At the hybrid DFT (HSE06) level, Pd_Sn× in intermetallic Pd4NiCuSn2 (Pmmm) (pure-element reservoirs, 32-atom supercell) (remark: doubtful: it includes the strain energy of another functional's geometry) shows an E_form of 1.11 eV.
According to MACE-MPA-0 (machine-learned potential), Se_i× in calcium magnesium selenide (CaMg5Se6) (C2/m) (pure-element reservoirs, 36-atom supercell) has an E_form of 1.77 eV.
According to hybrid DFT (HSE06), H_i× in titanium molybdenum silicide (Ti4MoSi3) (Cmmm) (pure-element reservoirs, 32-atom supercell) (remark: doubtful: it includes the strain energy of another functional's geometry) has an E_form of -0.47 eV.
At the MACE-MPA-0 (machine-learned potential) level, V_Al× (next to 9 Al, 2 La and 1 Rh) in intermetallic LaRhAl11 (P-1) (pure-element reservoirs, 26-atom supercell) shows an E_form of 0.54 eV.
According to MACE-MPA-0 (machine-learned potential), Ge_As× (5-fold site) in Sr2Cu4GeAs3 (P-4m2) (pure-element reservoirs, 30-atom supercell) has an E_form of 0.68 eV.
At the DFT-PBEsol level, Te_Co× in CoGeTe (Pbca) (pure-element reservoirs, 24-atom supercell) shows an E_form of 3.52 eV.
According to hybrid DFT (HSE06), a neutral Ge vacancy (site 2 of 3) in SrGe2 (Pnma) (24-atom cell, Ge-rich) has an E_form of 1.16 eV.
According to vdW-DF2, As_i× in Al8P7As (Pm) (pure-element reservoirs, 32-atom supercell) (remark: doubtful: it includes the strain energy of another functional's geometry) has an E_form of 5.53 eV.
At the DFT (r2SCAN) level, V_Te× (next to 4 Zn) in MgZn2Se2Te (P3m1) (pure-element reservoirs, 48-atom supercell) shows an E_form of 3.17 eV.
According to PET-OMat-S (machine-learned potential), In_Sc× (site 2 of 3) in yttrium scandium indium nitride (YSc6InN8) (P4/mmm) (pure-element reservoirs, 32-atom supercell) has an E_form of 4.60 eV.
At the hybrid DFT (HSE06) level, Ca_Zn× (7-fold site) in calcium zinc silicide (Ca2Zn6Si3) (P31m) (pure-element reservoirs, 33-atom supercell) (remark: doubtful: it includes the strain energy of another functional's geometry) shows an E_form of 1.14 eV.
At the DFT-PBEsol level, Gd_Pd× in gadolinium palladium oxide (GdPd2O4) (I41/a) (pure-element reservoirs, 28-atom supercell) shows an E_form of -5.85 eV.
According to PET-MAD-S 1.6 (machine-learned potential), V_Ir× in Sc3Ir3Ge2Si (P31m) (pure-element reservoirs, 27-atom supercell) has an E_form of 2.34 eV.
At the MACE-MPA-0 (machine-learned potential) level, a neutral Cd-on-Mg antisite in Mg2Cd3S5 (Imm2) (30-atom cell, from the pure elements) shows an E_form of 1.55 eV.
At the DFT (r2SCAN) level, V_Pt× (11-fold site) in Pt5NiGeSi2 (Cm) (pure-element reservoirs, 27-atom supercell) (remark: doubtful: it includes the strain energy of another functional's geometry) shows an E_form of 0.43 eV.
At the DFT-PBEsol level, a neutral Ga-on-Zn antisite (next to 4 Mg and 8 Pd) in MgPd4Zn2Ga (P4/mmm) (32-atom cell, from the pure elements) shows an E_form of -0.14 eV.
According to hybrid DFT (HSE06), V_Au× in intermetallic ScPtAu (I4mm) (pure-element reservoirs, 27-atom supercell) (remark: doubtful: it includes the strain energy of another functional's geometry) has an E_form of 1.43 eV.
At the hybrid DFT (HSE06) level, V_Sr× (site 2 of 2) in sodium strontium lanthanum sulfide (NaSr2LaS4) (P2/m) (pure-element reservoirs, 32-atom supercell) (remark: doubtful: it includes the strain energy of another functional's geometry) shows an E_form of 7.90 eV.
According to DFT (r2SCAN), a neutral Pt vacancy (8-fold site) in Ca2ZrPt3Ge4 (P-4m2) (30-atom cell, from the pure elements) has an E_form of 2.72 eV.
According to DFT (r2SCAN), V_Hf× in hafnium tungsten nitride (HfWN) (P3m1) (pure-element reservoirs, 27-atom supercell) has an E_form of 2.93 eV.
According to PET-OMat-S+D3(BJ) (machine-learned potential), a neutral Hf vacancy (site 1 of 2) in Hf2SnS4Se2 (Cm) (27-atom cell, from the pure elements) has an E_form of 7.37 eV.
According to DFT-PBEsol, O_i× in intermetallic Nb10Mo (C2/m) (in the niobium-rich limit, using a cell of 33 atoms) has an E_form of -3.64 eV.
At the MACE-MPA-0 (machine-learned potential) level, Al_Ti× in intermetallic Ti6Ru7Al16 (Fm-3m) (pure-element reservoirs, 29-atom supercell) shows an E_form of -0.20 eV.
At the hybrid DFT (HSE06) level, Cu_i× in intermetallic CaCu2Zn2 (I4/mmm) (pure-element reservoirs, 25-atom supercell) (remark: doubtful: it includes the strain energy of another functional's geometry) shows an E_form of 1.23 eV.